{"compound": "In-Ga-O in the amorphous phase (In:Ga at. ratio 2:1)", "system": "O atom (neighbours Ga at 1.82 Å (which has 5 O), Ga at 1.91 Å (6 O), In at 2.15 Å (6 O)), defect-free, quenched sample 3, 1 eV broadening, energy scale calibrated to ZnO's measured peak", "method": "LAK with a full core hole on r2SCAN geometries", "remark": "not checked against measurements; a learned potential made the glass", "peak cross-section of the O K-edge absorption (1st of 2 peaks) [Mb]": 0.93, "peak cross-section of the O K-edge absorption (2nd of 2 peaks) [Mb]": 0.85}
{"compound": "In-Zn-O in the amorphous phase (In:Zn at. ratio 2:1)", "system": "O atom (neighbours In at 2.09 Å (which has 5 O), In at 2.15 Å (6 O), In at 2.18 Å (5 O), In at 2.31 Å (6 O); 2.48 Å from the defect) at an O vacancy (charge +2; the missing O was bonded to 4 In; nearest metals In at 2.1 Å, In at 2.3 Å, In at 2.5 Å, In at 2.6 Å and In at 3.3 Å), 1 eV broadening, energy scale calibrated to ZnO's measured peak", "method": "LAK with a full core hole on r2SCAN geometries", "remark": "not checked against measurements; a learned potential made the glass", "peak cross-section of the O K-edge absorption (1st of 3 peaks) [Mb]": 0.88, "peak cross-section of the O K-edge absorption (2nd of 3 peaks) [Mb]": 0.61, "peak cross-section of the O K-edge absorption (3rd of 3 peaks) [Mb]": 0.78}
{"compound": "amorphous In-Ga oxide (In:Ga = 1:2)", "system": "O atom (neighbours Ga at 1.80 Å (which has 4 O), Ga at 1.85 Å (4 O), In at 2.39 Å (6 O)), defect-free, quenched sample 6, 1 eV broadening, energy scale calibrated to ZnO's measured peak", "method": "r2SCAN with a full core hole", "remark": "not checked against measurements; a learned potential made the glass", "peak cross-section of the O K-edge absorption (1st of 3 peaks) [Mb]": 1.40, "peak cross-section of the O K-edge absorption (2nd of 3 peaks) [Mb]": 0.61, "peak cross-section of the O K-edge absorption (3rd of 3 peaks) [Mb]": 0.35}
{"compound": "Ga2O3 in the amorphous phase", "system": "O atom (neighbours Ga at 1.81 Å (which has 4 O), Ga at 1.82 Å (5 O), Ga at 2.09 Å (6 O)), defect-free, quenched sample 8, 1 eV broadening, energy scale calibrated to ZnO's measured peak", "method": "r2SCAN with a full core hole", "remark": "not checked against measurements; a learned potential made the glass", "peak cross-section of the O K-edge absorption (1st of 3 peaks) [Mb]": 1.12, "peak cross-section of the O K-edge absorption (2nd of 3 peaks) [Mb]": 0.69, "peak cross-section of the O K-edge absorption (3rd of 3 peaks) [Mb]": 0.66}